Relaxed structures from a DFT study of As on Si's site at the C core of the 90° Shockley partial in SiC (F-43m)

They can include metastable forms and reference structures, such as a clean host or a free molecule. Learned potentials proposed many of the starting structures, and made any amorphous part.

The defect in the dipole's cell (AsC288Si287, net moment 1 μB), relaxed in r2SCAN:
576
Lattice="15.0888 -15.1411 0.0158 16.9147 15.1411 -0.0209 0 0 12.3218" pbc="T T T"
C 8.445 -7.872 0.008
Si 15.611 -7.255 0.006
Si 20.908 -7.257 0.005
C 15.647 -5.364 0.007
C 20.929 -5.383 0.012
Si 22.702 -4.79 0.029
Si 6.601 -4.693 0.006
Si 17.435 -4.736 0.008
C 22.756 -2.902 0.031
C 27.844 -2.919 0.004
C 6.525 -2.803 0.003
C 12.196 -2.823 0.002
C 17.542 -2.846 0.008
Si 2.875 -2.196 0.007
Si 14.035 -2.198 0.006
Si 19.342 -2.223 0.002
C 2.617 -0.31 0.029
C 14.297 -0.315 0.009
Si 0.813 0.32 -0.001
Si 16.098 0.321 0
Si 6.051 0.36 0.015
C 16.281 2.21 0.004
C 11.072 2.344 -0.005
Si 18.084 2.84 0.001
Si 23.545 2.793 0.016
Si 12.825 2.897 0.004
C 18.156 4.731 0.003
C 23.548 4.708 0.003
C 12.868 4.763 0.009
Si 25.355 5.345 -0.011
Si 14.63 5.376 0.006
Si 19.952 5.354 0.003
C 9.34 7.241 0.003
C 14.637 7.253 0.008
C 19.968 7.253 -0.001
Si 11.103 7.856 0.026
Si 16.401 7.886 0
Si 21.756 7.891 0
C 16.364 9.773 -0.006
C 21.731 9.791 -0.009
Si 12.827 10.354 0.006
Si 18.128 10.408 -0.011
Si 10.915 0.499 0.14
C 11.077 9.724 0.057
Si 24.526 -2.327 0.161
C 25.124 -0.493 0.493
Si 8.814 0.503 1.166
C 26.618 -0.495 1.264
C 9.411 -2.732 1.447
C 13.053 -12.935 1.536
Si 14.816 -12.297 1.544
C 14.739 -10.407 1.544
C 20.032 -10.37 1.531
Si 11.139 -9.793 1.543
Si 16.507 -9.774 1.546
C 11.134 -7.88 1.541
C 16.492 -7.887 1.545
C 21.777 -7.885 1.542
Si 12.933 -7.251 1.545
Si 18.263 -7.254 1.547
C 12.968 -5.351 1.547
C 18.293 -5.372 1.548
C 7.551 -5.295 1.543
Si 9.368 -4.659 1.505
Si 14.773 -4.73 1.548
Si 11.339 -2.151 1.528
Si 16.698 -2.206 1.545
C 22.194 -0.387 1.518
C 16.944 -0.32 1.535
Si 18.774 0.307 1.513
Si 30.172 0.311 1.503
C 3.262 2.227 1.53
C 13.649 2.218 1.544
C 18.969 2.196 1.535
C 8.45 2.317 1.467
Si 15.427 2.848 1.545
Si 20.804 2.801 1.536
Si 26.295 2.761 1.522
Si 4.984 2.901 1.515
Si 10.201 2.945 1.527
C 15.497 4.735 1.545
C 20.851 4.707 1.541
C 26.253 4.687 1.525
C 10.221 4.793 1.541
Si 6.698 5.399 1.51
Si 11.99 5.379 1.547
Si 17.276 5.366 1.542
C 17.292 7.257 1.54
C 22.668 7.256 1.542
Si 13.748 7.871 1.548
Si 19.072 7.89 1.538
C 13.714 9.748 1.548
C 19.041 9.786 1.532
Si 15.462 10.394 1.534
Si 20.821 10.431 1.531
C 15.37 12.28 1.519
Si 17.109 12.929 1.519
C 16.886 14.82 1.513
Si 23.547 -7.294 1.556
Si 7.546 -7.226 1.552
C 23.539 -5.444 1.568
Si 20.068 -4.759 1.554
Si 25.282 -4.818 1.638
C 20.153 -2.871 1.55
C 3.825 -2.814 1.551
C 14.88 -2.837 1.551
Si 21.935 -2.289 1.571
Si 26.96 -2.329 1.551
Si 5.61 -2.145 1.565
C 5.337 -0.258 1.611
C 11.758 -0.3 1.591
Si 3.482 0.342 1.56
Si 13.502 0.327 1.563
C 24.403 2.224 1.585
Si 22.656 5.334 1.555
C 11.989 7.242 1.559
C 25.239 -2.958 1.738
As 24.071 0.256 1.88
C 9.093 -0.278 2.893
Si 27.379 0.261 2.949
Si 8.601 -2.104 3.02
C 29.267 -0.337 3.001
C 27.236 2.163 3.045
Si 29.031 2.816 3.049
Si 7.579 2.945 3.015
C 7.581 4.798 3.044
Si 14.462 12.915 3.05
C 15.715 -12.929 3.083
Si 17.465 -12.289 3.089
C 12.05 -10.423 3.08
C 17.395 -10.406 3.085
Si 13.835 -9.784 3.083
Si 19.149 -9.766 3.081
C 8.443 -7.88 3.089
C 13.823 -7.889 3.083
C 19.13 -7.895 3.085
Si 15.607 -7.26 3.085
Si 20.893 -7.282 3.085
Si 10.238 -7.228 3.079
C 15.644 -5.369 3.086
C 20.897 -5.428 3.094
C 10.257 -5.301 3.068
Si 22.662 -4.857 3.105
Si 12.081 -4.704 3.086
Si 17.429 -4.74 3.088
Si 6.652 -4.636 3.089
C 22.647 -3.035 3.114
C 17.532 -2.852 3.086
C 27.846 -2.904 3.096
C 12.165 -2.806 3.097
C 6.647 -2.669 3.088
Si 2.867 -2.199 3.084
Si 14.024 -2.192 3.093
Si 19.323 -2.233 3.089
C 2.624 -0.309 3.083
C 14.297 -0.309 3.115
C 19.563 -0.343 3.072
Si 0.823 0.321 3.064
Si 10.865 0.345 3.093
Si 16.106 0.321 3.091
Si 21.366 0.26 3.057
C 11.016 2.235 3.062
C 16.288 2.209 3.082
C 21.676 2.15 3.1
C 5.823 2.349 3.067
Si 18.09 2.838 3.077
Si 12.791 2.853 3.079
C 12.847 4.733 3.086
C 18.162 4.732 3.079
C 23.549 4.688 3.118
Si 25.356 5.334 3.077
Si 9.343 5.396 3.076
Si 14.619 5.361 3.084
Si 19.959 5.356 3.08
C 9.338 7.249 3.087
C 14.629 7.242 3.086
C 19.978 7.262 3.077
Si 11.107 7.845 3.102
Si 16.396 7.88 3.08
Si 21.772 7.906 3.079
C 11.089 9.697 3.129
C 16.36 9.768 3.074
C 21.763 9.829 3.07
Si 12.825 10.356 3.093
Si 18.124 10.405 3.07
C 18.026 12.294 3.059
Si 6.016 0.499 3.213
Si 23.54 2.769 3.169
Si 24.313 -2.352 3.356
C 23.693 -0.759 4.263
Si 8.107 0.508 4.25
C 22.214 -0.542 4.523
C 26.696 -0.395 4.536
C 13.036 -12.941 4.611
Si 14.807 -12.304 4.621
C 14.733 -10.414 4.624
C 20.029 -10.369 4.631
Si 11.148 -9.784 4.622
Si 16.502 -9.78 4.625
C 11.139 -7.875 4.618
C 16.485 -7.894 4.626
C 21.777 -7.888 4.625
Si 12.935 -7.251 4.622
Si 18.254 -7.265 4.626
Si 23.546 -7.292 4.643
Si 7.544 -7.231 4.631
C 12.97 -5.355 4.621
C 18.276 -5.389 4.63
C 7.549 -5.301 4.628
Si 20.046 -4.787 4.634
Si 9.365 -4.663 4.62
Si 14.773 -4.733 4.626
C 20.099 -2.922 4.639
C 3.807 -2.833 4.618
C 14.883 -2.844 4.627
C 9.403 -2.735 4.618
Si 21.857 -2.368 4.649
Si 26.955 -2.287 4.63
Si 16.695 -2.209 4.627
Si 5.575 -2.146 4.625
C 16.938 -0.323 4.626
Si 3.42 0.333 4.642
Si 18.739 0.31 4.614
Si 30.15 0.306 4.558
C 3.254 2.226 4.618
C 13.637 2.219 4.624
C 18.952 2.2 4.62
C 8.439 2.318 4.55
Si 15.424 2.844 4.62
Si 20.779 2.814 4.625
Si 26.334 2.8 4.621
Si 4.979 2.906 4.619
Si 10.195 2.899 4.6
C 15.494 4.732 4.623
C 20.842 4.716 4.624
C 26.277 4.707 4.611
C 10.216 4.764 4.612
Si 22.648 5.342 4.641
Si 6.699 5.394 4.596
Si 11.984 5.368 4.628
Si 17.276 5.362 4.62
C 11.986 7.233 4.64
C 17.29 7.253 4.619
C 22.664 7.26 4.624
Si 13.747 7.865 4.628
Si 19.07 7.884 4.616
C 13.715 9.74 4.627
C 19.037 9.778 4.609
Si 15.461 10.394 4.612
Si 20.815 10.421 4.609
C 15.369 12.284 4.595
Si 17.109 12.929 4.595
C 16.888 14.822 4.575
C 23.544 -5.44 4.654
Si 25.306 -4.848 4.694
Si 11.295 -2.155 4.652
C 5.164 -0.285 4.679
C 11.576 -0.271 4.696
Si 13.437 0.338 4.651
C 24.551 2.124 4.72
C 25.297 -3.016 4.758
Si 24.974 0.249 5.05
C 7.826 -0.286 5.961
C 10.271 -5.329 6.148
Si 8.32 -2.139 6.092
C 19.596 -0.344 6.131
C 29.361 -0.343 6.112
Si 21.447 0.244 6.098
Si 27.565 0.251 6.07
C 21.677 2.147 6.146
C 27.264 2.15 6.15
C 5.875 2.253 6.143
Si 29.041 2.825 6.143
Si 7.589 2.93 6.103
C 7.579 4.785 6.13
Si 18.127 10.407 6.149
C 18.031 12.296 6.139
Si 14.471 12.903 6.137
C 15.709 -12.93 6.163
Si 17.459 -12.289 6.168
C 12.052 -10.418 6.163
C 17.394 -10.402 6.166
Si 13.835 -9.782 6.166
Si 19.148 -9.748 6.163
C 8.442 -7.883 6.171
C 13.821 -7.887 6.165
C 19.135 -7.876 6.166
Si 15.606 -7.259 6.167
Si 20.905 -7.263 6.166
Si 10.24 -7.242 6.16
C 15.64 -5.369 6.169
C 20.924 -5.393 6.174
Si 22.7 -4.798 6.195
Si 6.6 -4.695 6.167
Si 12.089 -4.717 6.162
Si 17.426 -4.741 6.17
C 17.524 -2.852 6.172
C 22.746 -2.922 6.202
C 27.848 -2.92 6.167
C 6.524 -2.804 6.163
C 12.194 -2.825 6.162
Si 2.874 -2.197 6.166
Si 14.032 -2.2 6.167
Si 19.317 -2.232 6.17
C 2.616 -0.31 6.187
C 14.293 -0.316 6.168
Si 0.812 0.319 6.156
Si 16.092 0.32 6.159
Si 6.051 0.359 6.175
C 16.279 2.208 6.163
C 11.072 2.343 6.156
Si 23.533 2.749 6.215
Si 18.081 2.839 6.159
Si 12.825 2.896 6.164
C 18.154 4.731 6.162
C 23.546 4.678 6.178
C 12.868 4.762 6.169
Si 25.35 5.328 6.156
Si 9.345 5.382 6.152
Si 14.63 5.375 6.165
Si 19.95 5.353 6.163
C 9.341 7.235 6.163
C 14.637 7.252 6.167
C 19.967 7.252 6.159
Si 11.106 7.843 6.187
Si 16.401 7.886 6.159
Si 21.755 7.888 6.161
C 11.085 9.701 6.218
C 16.363 9.772 6.153
C 21.731 9.79 6.152
Si 12.827 10.351 6.168
Si 24.515 -2.299 6.31
Si 10.915 0.498 6.301
C 25.114 -0.484 6.836
Si 8.814 0.503 7.327
C 26.624 -0.492 7.496
C 9.41 -2.733 7.608
C 8.45 2.316 7.628
C 13.054 -12.937 7.695
Si 14.816 -12.298 7.703
C 14.739 -10.408 7.705
C 20.032 -10.371 7.692
Si 11.132 -9.804 7.705
Si 16.507 -9.774 7.706
C 11.13 -7.887 7.703
C 16.491 -7.888 7.706
C 21.777 -7.887 7.703
Si 12.93 -7.255 7.706
Si 18.261 -7.255 7.707
Si 23.548 -7.299 7.717
Si 7.544 -7.229 7.713
C 23.544 -5.453 7.729
C 12.965 -5.354 7.708
C 18.29 -5.374 7.709
C 7.55 -5.296 7.703
Si 20.066 -4.76 7.712
Si 9.367 -4.661 7.666
Si 14.769 -4.732 7.71
C 20.144 -2.875 7.711
C 3.825 -2.813 7.711
C 14.874 -2.839 7.714
Si 21.922 -2.285 7.725
Si 26.968 -2.336 7.717
Si 11.338 -2.152 7.689
Si 16.688 -2.208 7.71
Si 5.61 -2.145 7.725
C 22.169 -0.391 7.667
C 16.925 -0.321 7.701
Si 3.482 0.341 7.719
Si 13.501 0.326 7.724
Si 18.742 0.308 7.679
Si 30.18 0.309 7.658
C 3.262 2.226 7.69
C 13.649 2.218 7.706
C 18.956 2.197 7.697
Si 26.269 2.726 7.7
Si 15.426 2.847 7.706
Si 20.79 2.805 7.699
Si 4.984 2.901 7.676
Si 10.201 2.944 7.688
C 15.496 4.734 7.705
C 20.845 4.71 7.702
C 26.244 4.666 7.69
C 10.221 4.791 7.703
Si 22.653 5.33 7.718
Si 6.698 5.398 7.671
Si 11.991 5.377 7.71
Si 17.275 5.366 7.703
C 11.991 7.237 7.723
C 17.291 7.257 7.701
C 22.667 7.254 7.702
Si 13.749 7.869 7.71
Si 19.071 7.89 7.698
C 13.716 9.745 7.71
C 19.041 9.786 7.692
Si 15.464 10.392 7.695
Si 20.82 10.432 7.69
C 15.374 12.278 7.679
Si 17.111 12.928 7.678
C 16.892 14.819 7.67
Si 25.291 -4.835 7.787
C 5.337 -0.258 7.771
C 11.757 -0.301 7.753
C 24.379 2.112 7.805
C 25.259 -2.99 7.869
Si 23.918 0.233 8.044
C 9.093 -0.278 9.055
Si 27.436 0.265 9.104
C 15.717 -12.928 9.242
Si 17.467 -12.288 9.249
C 12.054 -10.42 9.242
C 17.397 -10.404 9.246
Si 13.837 -9.782 9.243
Si 19.151 -9.763 9.242
C 8.442 -7.881 9.25
C 13.825 -7.887 9.245
C 19.133 -7.891 9.246
Si 15.609 -7.258 9.246
Si 20.897 -7.277 9.245
Si 10.237 -7.229 9.24
C 15.646 -5.368 9.248
C 10.257 -5.301 9.229
Si 12.081 -4.704 9.248
Si 17.432 -4.738 9.248
Si 6.652 -4.635 9.249
C 17.534 -2.85 9.249
C 6.646 -2.669 9.249
Si 2.868 -2.199 9.244
Si 19.324 -2.227 9.248
Si 8.601 -2.104 9.181
C 2.626 -0.308 9.243
C 19.547 -0.338 9.229
C 29.3 -0.337 9.162
Si 0.827 0.321 9.223
Si 21.344 0.265 9.195
C 11.016 2.235 9.224
C 16.285 2.21 9.245
C 27.253 2.166 9.209
C 5.823 2.349 9.228
Si 18.086 2.84 9.241
Si 29.039 2.821 9.209
Si 7.579 2.945 9.176
Si 12.791 2.853 9.241
C 12.848 4.733 9.249
C 18.159 4.734 9.241
C 7.581 4.799 9.206
Si 25.353 5.333 9.236
Si 9.344 5.396 9.238
Si 14.62 5.36 9.246
Si 19.956 5.359 9.241
C 9.34 7.249 9.249
C 14.63 7.242 9.248
C 19.977 7.265 9.237
Si 16.397 7.88 9.241
Si 21.77 7.91 9.237
C 16.361 9.768 9.235
C 21.762 9.832 9.23
Si 18.124 10.405 9.231
C 18.027 12.294 9.22
Si 14.471 12.913 9.211
C 20.904 -5.42 9.252
Si 22.671 -4.849 9.26
C 22.676 -3.023 9.262
C 27.856 -2.911 9.26
C 12.164 -2.806 9.259
Si 14.022 -2.192 9.257
C 14.295 -0.309 9.28
Si 10.865 0.345 9.255
Si 16.101 0.322 9.258
C 21.659 2.157 9.259
Si 23.532 2.767 9.328
C 23.545 4.689 9.278
Si 11.108 7.846 9.266
C 11.092 9.699 9.292
Si 12.829 10.353 9.255
Si 24.36 -2.351 9.421
Si 6.015 0.499 9.374
C 23.846 -0.514 9.886
Si 8.107 0.509 10.411
C 22.316 -0.501 10.582
C 26.761 -0.377 10.675
Si 30.169 0.309 10.719
C 8.439 2.319 10.711
C 16.899 14.822 10.738
C 13.045 -12.938 10.771
Si 14.814 -12.3 10.781
C 14.738 -10.409 10.785
C 20.031 -10.366 10.792
Si 11.154 -9.776 10.781
Si 16.507 -9.775 10.786
C 11.142 -7.869 10.779
C 16.49 -7.889 10.787
C 21.779 -7.882 10.786
Si 18.261 -7.257 10.786
Si 23.548 -7.286 10.803
Si 7.544 -7.226 10.789
Si 12.938 -7.247 10.783
C 12.973 -5.351 10.783
C 18.289 -5.378 10.789
C 23.546 -5.43 10.812
C 7.55 -5.297 10.788
Si 20.062 -4.769 10.79
Si 25.303 -4.827 10.847
Si 9.365 -4.661 10.781
Si 14.777 -4.73 10.787
C 20.138 -2.894 10.791
C 3.807 -2.832 10.78
C 14.887 -2.842 10.789
C 9.403 -2.734 10.779
Si 21.909 -2.33 10.782
Si 26.967 -2.274 10.783
Si 11.295 -2.154 10.814
Si 16.7 -2.206 10.79
Si 5.575 -2.145 10.786
C 5.164 -0.284 10.84
C 16.944 -0.32 10.792
Si 3.42 0.333 10.803
Si 13.437 0.339 10.814
Si 18.749 0.313 10.777
C 3.255 2.227 10.779
C 13.637 2.22 10.787
C 18.952 2.204 10.784
Si 15.424 2.845 10.784
Si 20.777 2.82 10.783
Si 26.349 2.818 10.776
Si 4.98 2.907 10.78
Si 10.195 2.9 10.762
C 15.494 4.733 10.786
C 20.841 4.722 10.785
C 26.284 4.72 10.77
C 10.217 4.765 10.774
Si 6.7 5.398 10.757
Si 11.984 5.37 10.791
Si 17.275 5.363 10.782
Si 22.645 5.357 10.794
C 11.986 7.237 10.805
C 17.29 7.254 10.781
C 22.663 7.269 10.78
Si 13.748 7.865 10.79
Si 19.07 7.886 10.778
C 13.717 9.738 10.79
C 19.037 9.779 10.771
Si 15.463 10.394 10.775
Si 20.815 10.422 10.77
C 15.372 12.284 10.759
Si 17.112 12.93 10.758
C 25.283 -2.974 10.897
C 11.576 -0.27 10.859
C 24.566 2.153 10.87
Si 25.02 0.275 11.053
C 7.826 -0.285 12.122
Si 21.536 0.262 12.224
Si 27.592 0.271 12.209
C 15.71 -12.928 12.326
Si 17.46 -12.287 12.33
C 12.059 -10.41 12.323
C 17.396 -10.399 12.327
Si 13.841 -9.776 12.326
Si 19.149 -9.745 12.324
C 13.826 -7.881 12.326
C 19.138 -7.872 12.327
Si 10.244 -7.235 12.32
C 10.273 -5.325 12.309
Si 12.092 -4.714 12.323
Si 8.32 -2.138 12.253
C 19.65 -0.339 12.28
C 29.376 -0.339 12.271
C 21.701 2.161 12.298
C 27.279 2.167 12.304
C 5.875 2.254 12.304
Si 29.054 2.835 12.301
Si 7.589 2.932 12.264
C 7.58 4.788 12.291
Si 9.345 5.386 12.312
C 18.031 12.297 12.303
Si 14.471 12.906 12.299
